First-principles data

Calculations on holes in K2TiHF7 (P21/m) with r2SCAN + SOC (remark: The holes are so heavy that they may hop rather than move in bands, which the calculation assumes) yield an absolute Seebeck coefficient S(T = 300 K) at doping level N = 1e+18 cm⁻³ of 858 uV/K, an absolute Seebeck coefficient S(T = 300 K) at doping level N = 1e+19 cm⁻³ of 660 uV/K, an absolute Seebeck coefficient S(T = 300 K) at doping level N = 1e+20 cm⁻³ of 461 uV/K and an absolute Seebeck coefficient S(T = 300 K) at doping level N = 1e+21 cm⁻³ of 261 uV/K.
With HSE06 + SOC, we obtain for hole transport in tetragonal InAsS4 (I-4) an absolute Seebeck coefficient S(T = 300 K) at doping level N = 1e+18 cm⁻³ of 589 uV/K, an absolute Seebeck coefficient S(T = 300 K) at doping level N = 1e+19 cm⁻³ of 393 uV/K, an absolute Seebeck coefficient S(T = 300 K) at doping level N = 1e+20 cm⁻³ of 214 uV/K and an absolute Seebeck coefficient S(T = 300 K) at doping level N = 1e+21 cm⁻³ of 114 uV/K.
Calculations on hole transport in tetragonal Ag2SiP2 (I-42d) with r2SCAN + SOC (remark: The undoped crystal's own electrons and holes change the coefficient by 10 μV/K or more up to 10¹⁸ per cm³ at 600 K and up to 10¹⁹ at 900 K, and the second set's often at heavier doping and lower temperature too. Those values, of which some even have their sign reversed, hang on the gap, and on giving electrons and holes the same relaxation time. r2SCAN usually makes a gap too narrow. HSE06 gives these bands a gap of 0.62 eV) yield an absolute Seebeck coefficient S(T = 300 K) at doping level N = 1e+18 cm⁻³ of 331 uV/K, an absolute Seebeck coefficient S(T = 300 K) at doping level N = 1e+19 cm⁻³ of 151 uV/K and an absolute Seebeck coefficient S(T = 300 K) at doping level N = 1e+20 cm⁻³ of 46 uV/K.
With r2SCAN + SOC, we obtain for free carriers (electrons) in monoclinic Hg2Cr2O8·H2O (C2/c) an absolute Seebeck coefficient S(T = 300 K) at doping level N = 1e+18 cm⁻³ of -722 uV/K, an absolute Seebeck coefficient S(T = 300 K) at doping level N = 1e+19 cm⁻³ of -524 uV/K, an absolute Seebeck coefficient S(T = 300 K) at doping level N = 1e+20 cm⁻³ of -326 uV/K and an absolute Seebeck coefficient S(T = 300 K) at doping level N = 1e+21 cm⁻³ of -128 uV/K.
With r2SCAN + SOC, we obtain for holes in Sr2AgAuO4 (C2/m) an absolute Seebeck coefficient S(T = 300 K) at doping level N = 1e+18 cm⁻³ of 642 uV/K, an absolute Seebeck coefficient S(T = 300 K) at doping level N = 1e+19 cm⁻³ of 445 uV/K, an absolute Seebeck coefficient S(T = 300 K) at doping level N = 1e+20 cm⁻³ of 254 uV/K and an absolute Seebeck coefficient S(T = 300 K) at doping level N = 1e+21 cm⁻³ of 103 uV/K.
With HSE06 + SOC, we obtain for electrons in Sr2BiAlS5 (Cmc21) an absolute Seebeck coefficient S(T = 300 K) at doping level N = 1e+18 cm⁻³ of -556 uV/K, an absolute Seebeck coefficient S(T = 300 K) at doping level N = 1e+19 cm⁻³ of -359 uV/K, an absolute Seebeck coefficient S(T = 300 K) at doping level N = 1e+20 cm⁻³ of -173 uV/K and an absolute Seebeck coefficient S(T = 300 K) at doping level N = 1e+21 cm⁻³ of -34 uV/K.
Calculations on hole transport in tetragonal HfTi2Ni4Sb4 (hafnium titanium nickel antimonide) (I-42m) with r2SCAN + SOC (remark: The undoped crystal's own electrons and holes change the coefficient by 10 μV/K or more up to 10¹⁸ per cm³ at 600 K and up to 10¹⁹ at 900 K, and the second set's often at heavier doping and lower temperature too. Those values, of which some even have their sign reversed, hang on the gap, and on giving electrons and holes the same relaxation time. HSE06 gives these bands a gap of 0.88 eV) yield an absolute Seebeck coefficient S(T = 300 K) at doping level N = 1e+18 cm⁻³ of 699 uV/K, an absolute Seebeck coefficient S(T = 300 K) at doping level N = 1e+19 cm⁻³ of 501 uV/K, an absolute Seebeck coefficient S(T = 300 K) at doping level N = 1e+20 cm⁻³ of 306 uV/K and an absolute Seebeck coefficient S(T = 300 K) at doping level N = 1e+21 cm⁻³ of 128 uV/K.
With HSE06 + SOC, we obtain for hole transport in orthorhombic YAsS (Pnma) an absolute Seebeck coefficient S(T = 300 K) at doping level N = 1e+18 cm⁻³ of -36 uV/K, an absolute Seebeck coefficient S(T = 300 K) at doping level N = 1e+19 cm⁻³ of 118 uV/K and an absolute Seebeck coefficient S(T = 300 K) at doping level N = 1e+20 cm⁻³ of 15 uV/K.